crystal & space group & functional & remark & computed bandgap [eV] & experiment \\
\hline
orthorhombic Ni₄CuZn₂ & Immm & r2SCAN meta-GGA & - & 0.00 & - \\
trigonal Yb₃Co₂H₁₂ & P3̄m1 & HSE06 hybrid DFT & - & 1.28 & - \\
tetragonal YV₂Co₂ & I4/mmm & r2SCAN meta-GGA & - & 0.00 & - \\
tetragonal Rb₃Ge₂Cl₇ & I4/mmm & HSE06 hybrid DFT & - & 1.72 & - \\
LaY7O12 & I212121 & GW (G₀W₀@r2SCAN) & - & 5.85 & - \\
ScZr14Ta & Amm2 & r2SCAN meta-GGA & - & 0.00 & - \\
triclinic LiPtH₂F₈ & P1̄ & r2SCAN+rVV10 & - & 0.39 & - \\
orthorhombic CaMgSnO₄ & Imma & HSE06 hybrid DFT & - & 4.22 & - \\
orthorhombic CeFe₂Al₁₀ & Cmcm & r2SCAN meta-GGA & - & 0.00 & CeFe2Al10 (phase not stated): optical gap = 0.06 eV (single crystal, 10 K, c-f hybridization gap, from shoulder or peak in optical conductivity, approximate, polarized optical reflectivity) \\
monoclinic La₃BiMn₈O₂₀ & Pm & HSE06 hybrid DFT & - & 2.85 & - \\
trigonal LaYO₂(CN₂) & P3m1 & HSE06 hybrid DFT & - & 5.12 & - \\
monoclinic InRuO₄ & P2₁/c & HSE06 hybrid DFT & - & 1.77 & - \\
monoclinic BaCaB₂O₅ & P2₁/c & HSE06 hybrid DFT & - & 6.27 & - \\
orthorhombic NiSiTe & Pca2₁ & HSE06 hybrid DFT & - & 0.00 & - \\
tetragonal PuCuAsO & P4/nmm & HSE06 hybrid DFT & - & 0.00 & - \\
cubic Rb₂PrNpO₆ & Fm3̄m & HSE06 hybrid DFT & 4f levels left out & 3.17 & - \\
orthorhombic FrPbBi & Imm2 & HSE06 hybrid DFT & - & 0.74 & - \\
Li3ReH6 & Cmc21 & HSE06 hybrid DFT & - & 2.53 & - \\
triclinic BaAuF₆ & P1̄ & GW (G₀W₀@r2SCAN) & - & 3.60 & - \\
rhombohedral HgNiO₂ & R3̄m & HSE06 hybrid DFT & - & 2.15 & - \\
monoclinic CaY₂Po₄ & P2/m & HSE06 hybrid DFT & - & 0.95 & - \\
tetragonal VNi & P4/mmm & r2SCAN meta-GGA & - & 0.00 & - \\
CuAgSb & I4/mmm & r2SCAN meta-GGA & - & 0.00 & - \\
TiMnIrAl & I-4m2 & r2SCAN meta-GGA & - & 0.09 & - \\
monoclinic KTlIn₂Cl₄ & P2/m & HSE06 hybrid DFT & - & 2.53 & - \\
BaYCuSe3 & Cmcm & HSE06 hybrid DFT & - & 1.77 & - \\
LaCuGe & P-6m2 & HSE06 hybrid DFT & - & 0.00 & - \\
monoclinic Ag₂HgSiSe₃S & Cm & GW (G₀W₀@r2SCAN) & - & 1.31 & - \\
LiPN2 & P43212 & r2SCAN meta-GGA & - & 5.00 & - \\
rhombohedral Pb₂ZnCoO₆ & R3 & HSE06 hybrid DFT & - & 0.33 & - \\
triclinic FeIn₂SnO₆ & P1 & HSE06 hybrid DFT & - & 0.72 & - \\
Na3POSe3 & Cmc21 & HSE06 hybrid DFT & - & 3.00 & - \\